Simulation summary

With r²SCAN, we obtain for monoclinic AuNiLa4 (space group P21/m, No. 11) a ηQ(Ni) of 0.42, a zz component of the Au electric-field-gradient tensor in its principal axis system of 24.6 ×10²¹ V/m² and a ηQ(Au) of 0.57.

With r²SCAN, we obtain for monoclinic Ga8AuAg2 (space group C2/m, No. 12) a ηQ(Ag) of 0.03, a zz component of the Au electric-field-gradient tensor in its principal axis system of 8.80 ×10²¹ V/m², a ηQ(Au) of 0.24, an absolute value of the nuclear quadrupole coupling constant of gold of 116 MHz and a highest Au NQR frequency of 58.8 MHz.

Calculations on tetragonal Au4Cu2Y (space group I4/mmm, No. 139) with r²SCAN yield a ηQ(Cu) of 0.00.

Calculations on monoclinic Zn2Ba3As2P2 (space group C2/m, No. 12) with r2SCAN+rVV10 yield a ηQ(Zn) of 0.30.

Calculations on orthorhombic Au3LaCa (space group Cmcm, No. 63) with r²SCAN yield a ηQ(La) of 0.50.

Calculations on orthorhombic HgLaTlTe3 (space group Cmcm, No. 63) with r2SCAN+rVV10 yield a ηQ(Tl) of 0.35.

With r²SCAN, we obtain for rhombohedral Pt3PdNi3 (space group R-3, No. 148) a ηQ(Ni) of 0.38.

With r²SCAN, we obtain for tetragonal AuCo3Sc4 (space group P4/mmm, No. 123) a ηQ(Sc) of 0.45, a zz component of the Au electric-field-gradient tensor in its principal axis system of 1.04 ×10²¹ V/m² and a ηQ(Au) of 0.00.

With r²SCAN, we obtain for tetragonal Zn2Ir5GeB2 (space group P4/mbm, No. 127) a ηQ(B) of 0.47.

With r2SCAN+rVV10, we obtain for Pd2AuTe4 (space group C2/m) a ηQ(Pd) of 0.29, a zz component of the Au electric-field-gradient tensor in its principal axis system of 6.10 ×10²¹ V/m² and a ηQ(Au) of 0.75.

Calculations on monoclinic Sn2Ir3Ge2 (space group C2/m, No. 12) with r²SCAN yield a ηQ(Ge) of 0.14.

Calculations on AgIr(SO4)2 (space group C2/m) with r²SCAN yield a ηQ(S) of 0.19.